Simulation summary

* ferroelectric orthorhombic HfO2, Ti–N defect pair (Ti_Hf–N_O), charge 0, spin 1/2, on the O site with 3 Hf at a mean 2.10 Å, about C1 symmetry, nucleus: O with 3 Hf at 2.02 to 2.16 Å, 2.69 Å from the atom with the most spin: PBEsol on HSE06 geometries (remark: this charge is never the stable one; the electron may be partly the host's own) isotropic ¹⁷O hyperfine constant A_iso -9.71 MHz, anisotropic part b of the ¹⁷O hyperfine interaction (A∥ = a_iso + 2b) -7.95 MHz, ¹⁷O CQ 1.58 MHz, Voronoi atomic spin population ρ 0.049 electrons
* theta-Al2O3 [C2/m], vacancy of O next to a vacancy of O, charge +1, spin 1/2, on the O site with 3 Al at a mean 1.83 Å and the O site with 3 Al at a mean 1.79 Å, about C1 symmetry, nucleus: O with 4 Al at 1.84 to 1.99 Å, 4.19 Å from the atom with the most spin: r2SCAN on HSE06 geometries (remark: this charge is never the stable one; in a test radical the isotropic part was over 25% off the all-electron value) isotropic ¹⁷O hyperfine constant A_iso -31.5 MHz, anisotropic part b of the ¹⁷O hyperfine interaction (A∥ = a_iso + 2b) -3.97 MHz
* MgO [Fm-3m], Ti on Mg's site next to a vacancy of Mg, charge -2, spin 1, about C2v symmetry, nucleus: O with 6 Mg at 2.07 to 2.18 Å, 4.7 Å from the atom with the most spin, mean of 4 alike: DD-PBE0 on HSE06 geometries isotropic ¹⁷O hyperfine constant A_iso -0.28 MHz, anisotropic part b of the ¹⁷O hyperfine interaction (A∥ = a_iso + 2b) -0.12 MHz, ¹⁷O CQ 0.26 MHz, Voronoi atomic spin population ρ 0.001 electrons